When MoO₂Br* → MoO₂* + Br* on the Mo/Si-terminated (110) surface of tetragonal MoSi₂ is calculated with RPBE//rev-vdW-DF2 (remark: no saddle, and the path may rise further), the ΔE_max of the proposed path vs. adsorbed reactant is 0.17 eV.